r2SCAN+SOC gives BaCl6KSc (P-31c) a valence-band spin splitting Δv of 0.00 meV, a linear-in-k valence-band spin-splitting parameter of 0.00 eV Å, a SOC-induced conduction-band spin splitting of 0.00 meV and a linear spin-splitting coefficient of the conduction band of 0.00 eV Å.
DFT-r2SCAN predicts that Zr2Ni3Ga (P63/mmc) has a number of 4d electrons per zirconium atom in filled states of 3.1, a centre of gravity of the occupied Zr 4d states with respect to the Fermi energy of -2.42 eV, a number of 3d electrons per nickel atom in filled states of 8.8, a centre of gravity of the occupied Ni 3d states with respect to the Fermi energy of -2.27 eV, a number of 4s electrons per gallium atom in filled states of 1.2 and a centre of gravity of the occupied Ga 4s states with respect to the Fermi energy of -7.52 eV.
r2SCAN+rVV10 predicts that PS2ScSe2 (P-1) has a Pugh ratio (K/G) of 1.44, a longitudinal wave speed cL of 3.39 km s⁻¹, a shear wave velocity of 2.04 km s⁻¹, a mean sound speed of 2.25 km s⁻¹, a Debye temperature θD of 233 K and a κ_min of 0.50 W m⁻¹ K⁻¹.
DFT-HSE06 gives C11H17NO5 (P2_1) a computed minimum direct band gap of 5.13 eV and a computed fundamental gap including spin–orbit effects of 5.12 eV.
DFT-r2SCAN gives GeIr2Sr2 (C2/c) a N(EF) of 0.21 per eV per atom.
r2SCAN+U+rVV10 predicts that Rb3NaMn2Br9 (P-3m1) has an atomic volume of 30.5 Å³/atom.
r2SCAN+rVV10 gives Ba2S8U3 (C2/m) a centre of gravity of the occupied S 3p states with respect to the Fermi energy of -3.03 eV.
DFT-r2SCAN predicts that MgO5SnSr2 (Cmc2_1) has an EFG tensor eigenvalue Vzz for Mg of 3.02 ×10²¹ V/m², a η of the EFG at Mg of 0.51, a magnitude of the Mg quadrupole coupling constant of 14.5 MHz, a max. NQR freq. (Mg) of 4.17 MHz, an EFG tensor eigenvalue Vzz for Sn of 11.4 ×10²¹ V/m² and a η of the EFG at Sn of 0.94.